Q: What does HSE06 hybrid DFT give for the neutral Sc vacancy (VSc) (13-fold site) in intermetallic Sc2Ni3Sn2 [R3m] (28 atoms per supercell)?
A: The near-Fermi-level density of states (DOS, window half-width ≈ 0.4 eV) is 0.543 states/eV per atom.

Task: estimate the MS2 result for neutral antisite Ni on the Ti sublattice (NiTi) in intermetallic MgTiNi4 [F-43m] (24 atoms per supercell).
Answer: near-Fermi-level density of states (DOS, window half-width ≈ 0.4 eV) 0.962 states/eV per atom

Q: What does MS-PBEl give for a neutral La interstitial in La2Rh2Au [P4/mbm] (30-atom cell)?
A: The near-Fermi-level density of states (DOS, window half-width ≈ 0.4 eV) is 0.593 states/eV per atom.

Q: What does r2SCAN meta-GGA give for the tin germanide Sn3Ge11 [R3m]?
A: The near-Fermi-level density of states (DOS, window half-width ≈ 0.4 eV) is 0.045 states/eV per atom.

Task: estimate the HSE06 hybrid DFT result for the magnesium nickel silicide MgNiSi [Pnma].
Answer: near-Fermi-level density of states (DOS, window half-width ≈ 0.4 eV) 0.285 states/eV per atom

Q: What does r2SCAN meta-GGA give for Sr3ScTi2O9 [P-3m1]?
A: The near-Fermi-level density of states (DOS, window half-width ≈ 0.4 eV) is 0.414 states/eV per atom.

Q: What does r2SCAN meta-GGA give for Pb replacing Cr (PbCr) in chromium nitride CrN [I4/mmm] (1 of 16 replaced)?
A: The near-Fermi-level density of states (DOS, window half-width ≈ 0.4 eV) is 0.141 states/eV per atom, the spin polarization ratio near the Fermi energy is -12.51 %, the total spin magnetic moment of the cell is 2.79 μB and the maximum local spin moment is 2.518 μB.

Q: What does HISS give for a neutral V vacancy in Ta3TiVC5 [R3m] (40-atom cell)?
A: The near-Fermi-level density of states (DOS, window half-width ≈ 0.4 eV) is 0.235 states/eV per atom.

Task: estimate the GAM result for intermetallic VCd3Ga3 [R-3m].
Answer: near-Fermi-level density of states (DOS, window half-width ≈ 0.4 eV) 0.446 states/eV per atom

Q: What does HSE06+D3(BJ) give for Al replacing S (AlS) (3-fold site) in Sb2AsS2 [C2/m] (with 8.33% aluminum)?
A: The near-Fermi-level density of states (DOS, window half-width ≈ 0.4 eV) is 0.141 states/eV per atom.

Q: What does optB86b-vdW give for Ge substituting for Nb in Nb3Ir [Pm-3n] (1 in 24)?
A: The near-Fermi-level density of states (DOS, window half-width ≈ 0.4 eV) is 0.756 states/eV per atom.

Task: estimate the DFT (PBEsol) result for the neutral Zn self-interstitial (Zn_i) in intermetallic BaZnGa [P-6m2] (24 atoms per supercell).
Answer: near-Fermi-level density of states (DOS, window half-width ≈ 0.4 eV) 0.766 states/eV per atom

Q: What does DFT-LDA give for Ge replacing C (GeC) in Ti4C2PSe [P-6m2] (1 of 8 replaced)?
A: The near-Fermi-level density of states (DOS, window half-width ≈ 0.4 eV) is 0.457 states/eV per atom.

Task: estimate the DFT-LDA result for the iron cobalt germanide FeCo14Ge [P4/mmm].
Answer: near-Fermi-level density of states (DOS, window half-width ≈ 0.4 eV) 1.423 states/eV per atom, spin polarization ratio near the Fermi energy -31.10 % and maximum local spin moment 2.363 μB

Task: estimate the DFT (PBEsol) result for Pt replacing Ni (PtNi) in nickel cobalt oxide NiCo2O4 [I41/amd] (1 of 4 replaced).
Answer: near-Fermi-level density of states (DOS, window half-width ≈ 0.4 eV) 0.681 states/eV per atom, spin polarization ratio near the Fermi energy -34.16 %, total spin magnetic moment of the cell 6.638 μB and maximum local spin moment 1.222 μB

Q: What does MS0 give for intermetallic BaPd2Al [R-3m]?
A: The near-Fermi-level density of states (DOS, window half-width ≈ 0.4 eV) is 0.457 states/eV per atom.

Q: What does r2SCAN+rVV10 give for Ba4As [Pm-3m]?
A: The near-Fermi-level density of states (DOS, window half-width ≈ 0.4 eV) is 1.039 states/eV per atom.

Q: What does DFT-LDA give for the neutral Sr vacancy (VSr) in strontium gold indium germanide Sr3AuIn3Ge2 [P31m] (27 atoms per supercell)?
A: The near-Fermi-level density of states (DOS, window half-width ≈ 0.4 eV) is 0.399 states/eV per atom.

Task: estimate the MS-PBEl result for W replacing Ga (WGa) in B2 CoGa (1 of 16 replaced).
Answer: near-Fermi-level density of states (DOS, window half-width ≈ 0.4 eV) 0.448 states/eV per atom, spin polarization ratio near the Fermi energy 31.04 %, total spin magnetic moment of the cell 8.124 μB and maximum local spin moment 0.695 μB

Q: What does HSE12 give for F replacing O (FO) (site 2 of 6) in strontium lanthanum titanium oxide SrLa3Ti4O12 [Pmm2] (1 of 24 replaced) (remark: doubtful: the cell isn't fully relaxed)?
A: The near-Fermi-level density of states (DOS, window half-width ≈ 0.4 eV) is 0.211 states/eV per atom.

Q: What does DFT (PBEsol) give for Se replacing Te (SeTe) (site 1 of 2) in La8PtAs3Te4 [R-3m] (1 of 8 replaced)?
A: The near-Fermi-level density of states (DOS, window half-width ≈ 0.4 eV) is 0.589 states/eV per atom.

Q: What does r2SCAN+rVV10 give for neutral antisite Cu on the Ni sublattice (CuNi) in intermetallic ScNi4Cu [F-43m] (24 atoms per supercell)?
A: The near-Fermi-level density of states (DOS, window half-width ≈ 0.4 eV) is 0.871 states/eV per atom.

Q: What does HSE06 hybrid DFT give for BaCuSn [P63/mmc]?
A: The near-Fermi-level density of states (DOS, window half-width ≈ 0.4 eV) is 0.553 states/eV per atom.

Task: estimate the DFT (PBEsol) result for neutral antisite vanadium on the Ti sublattice (site 2 of 2) in titanium vanadium carbide Ti3V2C5 [C2/m] (30 atoms per supercell).
Answer: near-Fermi-level density of states (DOS, window half-width ≈ 0.4 eV) 0.377 states/eV per atom